{"formula": "orthorhombic Li2Bi2Se3S", "sg": "Imm2", "case": "(100) face, d_slab = 11.2 Å", "xc": "PET-OMAD-S (machine-learned potential)", "E_surf [J m⁻²]": 0.18}
{"formula": "cubic Nb", "sg": "Im-3m", "case": "(110) face, d_slab = 4.7 Å", "xc": "revPBE", "electronic DOS in a window of about ±0.2 eV centered on the Fermi energy [states/eV per atom]": 1.398}
{"formula": "Heusler FeCo2In", "sg": "Fm-3m", "case": "(110) face, d_slab = 8.3 Å", "xc": "GGA-PBEsol", "average nearest-neighbor distance ⟨dNN⟩ [angstrom]": 2.435, "film thickness t from the outermost nuclear positions [angstrom]": 7.077, "closest atom–atom distance [angstrom]": 2.364}
{"formula": "La2CaSnO6", "sg": "R-3", "xc": "GGA-PBE", "cell parameter a [angstrom]": 6.011, "c-axis lattice parameter [angstrom]": 14.38}
{"formula": "monoclinic ordered Sc0.5In0.5N", "sg": "C2/m", "xc": "GGA-PBEsol", "closest atom–atom distance [angstrom]": 2.225}
{"formula": "orthorhombic TaWO4", "sg": "Cmmm", "case": "(100) face, d_slab = 7.0 Å", "xc": "GGA-PBE", "electronic DOS in a window of about ±0.2 eV centered on the Fermi energy [states/eV per atom]": 0.673}
{"formula": "SC16 GaAs", "sg": "Pa-3", "case": "(110) face, d_slab = 7.3 Å", "xc": "HSE06", "remark": "doubtful: the cells may differ in a second way, such as a distortion that only some of them made, so their differences needn't come from the stated change", "E_vac − E_VBM [eV]": 5.14, "observed": "GaAs (F-43m): ionisation energy 5.49 eV ((110) face, photothreshold)"}
{"formula": "monoclinic Ti3Hf2C2N3", "sg": "Cm", "case": "silicon replacing carbon (Si_C) (next to 3 Hf and 3 Ti), dopant: Si, 16.7%", "xc": "GGA-PBEsol", "electronic DOS in a window of about ±0.4 eV centered on the Fermi energy [states/eV per atom]": 0.319}
{"formula": "VF4", "sg": "P21/c", "xc": "LDA", "remark": "doubtful: it includes the strain energy of another functional's geometry", "E_form [eV/atom]": -2.95, "observed": "formation enthalpy -335.4 kcal/mol, or -2.909 eV/atom (298 K)"}
{"formula": "α-quartz GeO2", "sg": "P3221", "case": "(0001) face, d_slab = 7.5 Å", "xc": "GGA-PBE", "E_vac − E_CBM [eV]": 5.11}
{"formula": "tetragonal SnO2", "sg": "I-42d", "case": "neutral interstitial hydrogen atom (H_i), 24-atom supercell", "xc": "r²SCAN", "displacement d_max of the most displaced host atom [angstrom]": 0.207}
{"formula": "cubic Fe4AlGeO8", "sg": "F-43m", "xc": "LDA", "remark": "doubtful: it includes the strain energy of another functional's geometry", "ΔH_mix relative to Fe2AlO4 (Fd-3m) and Fe2GeO4 (Fd-3m) [meV per atom]": -9.777}
{"formula": "orthorhombic W2MoSi6", "sg": "C222", "case": "(001) face, d_slab = 19.8 Å", "xc": "GGA-PBEsol", "work function [eV]": 4.35}
{"formula": "C15 HfZn2", "sg": "Fd-3m", "case": "neutral Zn vacancy, 24-atom cell, Zn-rich", "xc": "PET-OMAD-S (machine-learned potential)", "defect formation energy [eV]": 1.90}
{"formula": "rhombohedral Zr3Ta2C5", "sg": "R-3m", "xc": "PET-OMAD-S (machine-learned potential)", "modulus of rigidity (Hill average) [GPa]": 161.8, "Young's modulus (Voigt–Reuss–Hill average) [GPa]": 398.7, "Poisson's ratio (Voigt–Reuss–Hill average)": 0.232, "longitudinal wave velocity of the polycrystalline aggregate [km/s]": 6.913, "vt (polycrystal) [km/s]": 4.083, "θD^el [K]": 589.9}
{"formula": "Na2MoO4", "sg": "Fd-3m", "case": "neutral O vacancy, 28-atom cell, from the pure elements", "xc": "GGA-PBEsol", "defect formation energy [eV]": 5.21}
{"formula": "tetragonal VTaC2", "sg": "P4/mmm", "case": "neutral vanadium-on-tantalum antisite defect, 32-atom supercell", "xc": "GGA-PBE", "electronic DOS in a window of about ±0.4 eV centered on the Fermi energy [states/eV per atom]": 0.486}
{"formula": "trigonal Cd4Hg2SeS5", "sg": "P3m1", "xc": "GGA-PBEsol", "θD^el [K]": 191.3}
{"formula": "tetragonal Ti2Mo2CN", "sg": "I-4m2", "xc": "GGA-PBE", "electronic DOS in a window of about ±0.2 eV centered on the Fermi energy [states/eV per atom]": 0.823, "modulus of rigidity (Hill average) [GPa]": 89.78, "Young's modulus (Voigt–Reuss–Hill average) [GPa]": 232.9, "elastic constant C11 [GPa]": 417.4, "elastic constant C12 [GPa]": 132.8, "elastic constant C13 [GPa]": 121.7}
{"formula": "monoclinic Bi5SbTe9", "sg": "Cm", "case": "nanosheet, 2 ML", "xc": "PBE+D3(BJ)", "cleaving energy [J m⁻²]": 0.44}
{"formula": "WMoB", "sg": "P3m1", "case": "neutral W-on-Mo antisite, 27-atom cell, from the pure elements", "xc": "PET-OMAD-S (machine-learned potential)", "defect formation energy [eV]": 0.09}
{"formula": "GaAlSbAs", "sg": "R3m", "case": "(11-20) surface, 4.2 Å film", "xc": "r²SCAN+D3(BJ)", "E_vac − E_CBM [eV]": 3.63}
{"formula": "wurtzite CdTe", "sg": "P63mc", "case": "(10-10) face, d_slab = 11.9 Å", "xc": "RPBE+D3", "remark": "doubtful: it includes the strain energy of another functional's geometry", "E_surf [J m⁻²]": 0.25}
{"formula": "Si-XII", "case": "(10-11) face, slab thickness 15.1 Å, H-passivated", "xc": "PET-OMat-S (machine-learned potential)", "surface energy referenced to the bulk and molecular H2 [J m⁻²]": 0.047}